DFT results

formula	symmetry	case	method	remark	result	measured
intermetallic Fe3Ni2	-	(0001) thin film, ~8 Å slab cut parallel to the {111} planes of the cubic parent structure	GGA-PBE	-	DOS within ~0.2 eV of EF 1.358 states/eV per atom; spin polarisation near the Fermi level -68.89 %; maximum local spin moment 3.058 μ_B	-
intermetallic RuCoAl2	P21	(001) facet, 4.7 Å thick film	LDA	-	DOS within ~0.2 eV of EF 1.146 states/eV per atom	-
PtNiGe (platinum nickel germanide)	Pmmn	(100) facet, 5.6 Å thick film	GGA-PBEsol	-	DOS within ~0.2 eV of EF 0.578 states/eV per atom	-
TiSSe	R3m	-	LDA	doubtful	DOS within ~0.2 eV of EF 0.290 states/eV per atom	-
intermetallic Ru2Ni2Cu	C2/m	(001) facet, 16.1 Å thick film	GGA-PBE	-	DOS within ~0.2 eV of EF 1.384 states/eV per atom	-
intermetallic PtPd2	I4/mmm	(001) facet, 17.8 Å thick film	GGA-PBE	-	DOS within ~0.2 eV of EF 2.133 states/eV per atom	-
intermetallic PdNi	R-3m	-	GGA-PBEsol	-	DOS within ~0.2 eV of EF 1.680 states/eV per atom; average Fermi velocity 2.752 10⁵ m/s; spin polarisation near the Fermi level -77.36 %; maximum local spin moment 0.808 μ_B	-
intermetallic NiAl3	C2/m	(010) facet, 8.3 Å thick film	rev-vdW-DF2	-	DOS within ~0.2 eV of EF 0.409 states/eV per atom	-
1T-TiTe2	P-3m1	2D slab, 2-layer	r²SCAN+D3(BJ)	-	DOS within ~0.2 eV of EF 0.395 states/eV per atom	-
TaNiB2 (tantalum nickel boride)	Pnma	(001) facet, 8.1 Å thick film	r²SCAN	-	DOS within ~0.2 eV of EF 0.526 states/eV per atom	-
Cd2SSe	P4/mmm	-	GGA-PBEsol	doubtful	DOS within ~0.2 eV of EF 0.127 states/eV per atom	-
Nb2TaCN2	I4mm	-	LDA	-	DOS within ~0.2 eV of EF 0.435 states/eV per atom	-
intermetallic CoPt	C2/m	(001) facet, 4.4 Å thick film	GGA-PBEsol	-	DOS within ~0.2 eV of EF 1.196 states/eV per atom; spin polarisation near the Fermi level -70.44 %; maximum local spin moment 1.968 μ_B	-
CoCuSi4 (cobalt copper silicide)	R-3m	-	GGA-PBE	-	DOS within ~0.2 eV of EF 0.269 states/eV per atom	-
hcp Ir	P63/mmc	(11-20) facet, 5.5 Å thick film	LDA	-	DOS within ~0.2 eV of EF 1.714 states/eV per atom	-
ordered In0.5Ga0.5Sb	Cm	-	r²SCAN	-	DOS within ~0.2 eV of EF 0.348 states/eV per atom	-
CdI2-type NiTe2	-	(10-10) facet, 6.7 Å thick film	GGA-PBEsol	doubtful: the k-mesh, or the interpolation on it, may be too coarse	DOS within ~0.2 eV of EF 0.352 states/eV per atom	-
intermetallic NbW3	Cmmm	(010) facet, 4.5 Å thick film	GGA-PBEsol	doubtful	DOS within ~0.2 eV of EF 1.066 states/eV per atom	-
intermetallic NbCo3	P63/mmc	(0001) facet, 8.3 Å thick film	GGA-PBEsol	-	DOS within ~0.2 eV of EF 1.785 states/eV per atom	-
intermetallic NiCu2	-	(010) thin film, roughly 11 Å in thickness, outermost Cu sites occupied by Al	r²SCAN	-	DOS within ~0.2 eV of EF 0.509 states/eV per atom	-
W4BO	I-4m2	(100) facet, 4.4 Å thick film	GGA-PBE	-	DOS within ~0.2 eV of EF 0.640 states/eV per atom	-
Mn2Sb (manganese antimonide)	P4/nmm	-	r²SCAN	not the ground state	DOS within ~0.2 eV of EF 0.719 states/eV per atom; spin polarisation near the Fermi level -15.67 %; maximum local spin moment 3.591 μ_B	ordered moment 3.87 μB (Cu2Sb type, for Mn, M(II) site)
TaVN2 (tantalum vanadium nitride)	Imm2	(100) facet, 8.5 Å thick film	r²SCAN+rVV10	-	DOS within ~0.2 eV of EF 0.618 states/eV per atom	-
intermetallic Ag2CuAl2	-	(001) thin film, t_film ≈ 9 Å, surface ∥ parent {110}_tet	r²SCAN	-	DOS within ~0.2 eV of EF 0.286 states/eV per atom	-
CuAu-type NaBi	-	(110) facet, 7.3 Å thick film	GGA-PBEsol	-	DOS within ~0.2 eV of EF 0.915 states/eV per atom	-
TiNbSi2 (titanium niobium silicide)	Cmmm	(010) facet, 6.7 Å thick film	GGA-PBEsol	-	DOS within ~0.2 eV of EF 0.819 states/eV per atom	-
intermetallic IrPtAl2	P4/mmm	(110) facet, 8.2 Å thick film	GGA-PBE	-	DOS within ~0.2 eV of EF 0.509 states/eV per atom	-
MoSi2-type Hf2Cu	I4/mmm	(100) surface, 6.3 Å film	r²SCAN	-	DOS within ~0.2 eV of EF 0.998 states/eV per atom	-
intermetallic Mg2Sn	-	(111) thin film, roughly 12 Å in thickness, outermost Mg sites occupied by In	GGA-PBE	-	DOS within ~0.2 eV of EF 0.432 states/eV per atom	-
intermetallic PtCu2	P21/m	-	WC	-	DOS within ~0.2 eV of EF 0.454 states/eV per atom	-
intermetallic Au3In	-	(100) thin film, roughly 7 Å in thickness, outermost Au sites occupied by Co	GGA-PBEsol	-	DOS within ~0.2 eV of EF 1.576 states/eV per atom; spin polarisation near the Fermi level -71.78 %; maximum local spin moment 1.774 μ_B	-
NbH (niobium hydride)	-	(001) thin film, roughly 8 Å in thickness, outermost H sites occupied by Br	GGA-PBEsol	-	DOS within ~0.2 eV of EF 1.106 states/eV per atom	-